Calculated properties

With first-order quasi-harmonic phonons in HSE06 (with r2SCAN's k-mesh correction), we obtain for YCu4Zn8 intermetallic in I4/mmm, No. 139 a HSE06 share of the thermal expansion from γ > 0 modes offset by γ < 0 modes at room temperature of 0.00 %.